Simulation summary

According to SG4, Pt3SnTe8 [P-3m1, No. 164] has an atomic volume of 25.1 Å3/atom.

At the DFT-PBEsol level, Zn_Si in MoNi2Si2 [P4/mbm, No. 127] (1/12 substitution) shows an average DOS within approximately ±0.4 eV of the Fermi level of 0.476 states/eV per atom.

According to DFT-r2SCAN, Pd_Ir in Ir2RuSi2 [P-3m1, No. 164] (1/12 substitution) has a lattice parameter a of 3.970 Å, a length of lattice vector c of 5.135 Å, a doped-site bond distance d_avg, averaged over the 11 nearest neighbours of 2.696 Å and a change in cell volume per atom of 0.198 %.

According to DFT-r2SCAN, Pb_Ti in H-phase AlNTi2 (1/16 substitution) has a ΔE_sub of 5.13 eV.

At the DFT-r2SCAN level, Y_Sc (site 1 of 2) in CaSc4Se5 [C2/m, No. 12] (1/12 substitution) shows a ΔE_sub of -0.35 eV.

At the PBEsol+DMFT level, Co6FeGa5 [Cmmm, No. 65] shows a largest long-lived d-shell local moment in the paramagnetic state of 2.556 Bohr magnetons and a largest instantaneous d-electron local moment of 2.760 Bohr magnetons.

At the PBEsol+D3 level, Cd2Hg3S2Te6Zn3 [C2, No. 5] (remark: doubtful: it includes the strain energy of another functional's geometry) shows an E_form of -0.25 eV/atom.

According to DFT-HSE06, the (11-20) facet of BiO3Sr [R-3, No. 148] (9.1-Å-thick slab) has a calculated lowest direct bandgap of 2.311 eV.

At the HISS level, Au2Mn [Pnma, No. 62] shows an average DOS within approximately ±0.4 eV of the Fermi level of 0.273 states/eV per atom and a largest single-site spin moment (m_max) of 4.568 Bohr magnetons. Experiment gives Au2Mn (tetragonal, I4/mmm) an ordered moment of 3.04 μB (for Mn, 290 K).

At the DFT-r2SCAN level, Cl5NiRb2 [I4mm, No. 107] shows a m_h* (harmonic average over directions) of 1.776 m_0 and a largest single-site spin moment (m_max) of 0.853 Bohr magnetons.

At the r2SCAN+rVV10 level, neutral V_Ga (site 2 of 3) in Al3Ga3InN7 [R3m, No. 160] (relative to the pure elements, supercell of 42 atoms) shows a formation enthalpy of 7.43 eV.

At the r2SCAN+D3(BJ)-ATM level, the (101) surface of Sc5Ag4Zn [P4/mmm] (13.2 Å film) shows a surface energy γ of 1.69 J m⁻².

According to DFT-HSE06, a neutral Ga vacancy in BaGaAl [P4/nmm] (24-atom cell, from the pure elements) (remark: doubtful: it includes the strain energy of another functional's geometry) has a formation enthalpy of 2.14 eV.

According to DFT-r2SCAN, a (001)-oriented film of Ag6Au3In2 (slab thickness of about 10 Å, indexed in the ordered cell, Ag atoms nearest the surface replaced with Bi) has a calculated E_g of 0.00 eV.

At the DFT-PBEsol level, Co3Fe [Pm-3m, No. 221] shows a magnetic moment of 1.83 μ_B/atom.

According to N12, a neutral Si vacancy in HfGe2SiO8 [Pm] (48-atom cell) (remark: doubtful: the moment doesn't fit the electron count, so bands are partly filled on this k-mesh) has a net μ_spin per cell of 2.261 Bohr magnetons and a largest single-site spin moment (m_max) of 0.600 Bohr magnetons.

At the DFT-PBEsol level, the (11-20) surface of MgV4GaC2 [P-6m2] (4.4 Å film) shows an average DOS within approximately ±0.2 eV of the Fermi level of 0.708 states/eV per atom.

According to vdW-DF2, S substituting for Cl in trigonal Na3InCl6 [P-31c] (1 in 24) (remark: doubtful: it includes the strain energy of another functional's geometry) has a ΔE_sub of 2.62 eV.

According to rMS-RPBEl, neutral H_i in Al2In5N2P5 [Imm2, No. 44] (relative to the pure elements, supercell of 28 atoms) (remark: doubtful: it includes the strain energy of another functional's geometry) has a formation enthalpy of 1.72 eV.

At the DFT-HSE06 level, neutral N_i in Ni4PtZr [F-43m, No. 216] (24 atoms/cell) shows an average DOS within approximately ±0.4 eV of the Fermi level of 0.497 states/eV per atom.

According to DFT-PBEsol, Er_La in rhombohedral CuLaO3 (1/8 substitution) has an average DOS within approximately ±0.4 eV of the Fermi level of 0.356 states/eV per atom, a DOS spin polarization near E_F of -24.15 %, a net μ_spin per cell of 2.997 Bohr magnetons and a largest single-site spin moment (m_max) of 2.813 Bohr magnetons.

According to TASK, CsCuF3 [I4/mcm, No. 140] has a calculated E_g of 0.00 eV.

At the DFT (LDA) level, the (11-20) facet of NiO6Y2Zn [R-3, No. 148] (5.4-Å-thick slab) (remark: doubtful: it includes the strain energy of another functional's geometry) shows a surface energy γ of 1.45 J m⁻².

According to optB88-vdW, C6NbTa5 [P-3m1, No. 164] has an average DOS within approximately ±0.4 eV of the Fermi level of 0.307 states/eV per atom.